Calculated properties

HISS gives a non-bridging O bonded to one Al, replaced by Cl, near the interface of a-Al2O3 on single-layer WSe2 (a-Al2O3 side of interface 2, d = 1.2 Å) (remark: one site in one model; shallow levels aren't counted; includes a wider rearrangement of the stack) a q (stable for all E_F in the 1L-WSe2 gap) of 0.00 e.